Sc2Au6Zn (space group P42/mnm) / r2SCAN meta-GGA / density of electronic states at ε_F 0.36 per eV per atom
Mo₄AlGeC₂ (space group P-6m2) / r2SCAN meta-GGA / density of electronic states at ε_F 0.53 per eV per atom